the reaction Ti(N(CH3)2)2(NH)Cl* → Ti(N(CH3)2)2NCl* + H* on N/Ti-terminated TiN(100) was studied in r2SCAN+rVV10//rev-vdW-DF2 (remark: this method puts whole depositions too far uphill), where its reaction energy (each species adsorbed separately) equals 0.74 eV.

Si₂H₆* → 2 SiH₃* on the Si-terminated (112) surface of tetragonal MoSi₂ was studied in rev-vdW-DF2 (remark: not checked against measurements), where its reaction energy (each species adsorbed separately) equals -1.29 eV.

The reaction N-H* + HfCl4 → N-HfCl3* + HCl at a full inhibitor layer of butylamine (bound by BuNH2 → C4H11N*; 1.7 per nm²) on a-Si₃N₄ with 4.3 NH₂/nm² and 4.3 NH/nm² (1.16 nm² supercell) was studied in ωB97M-V//r2SCAN+rVV10 (remark: not checked against measurements; its edge-sharing tetrahedra may be unusually reactive; one patch of a glass that a learned potential made; the slab has a lower form), where its reaction energy (from the separated reactants to the separated products) equals -1.51 eV.

Within r2SCAN+rVV10//rev-vdW-DF2, H scission step AlH₃(N(CH₃)₃)* → AlH₂(N(CH₃)₃)* + H* on the (110) facet of Mo (remark: this method puts whole depositions too far uphill) is found to have a reaction energy (each species adsorbed separately) of -0.16 eV.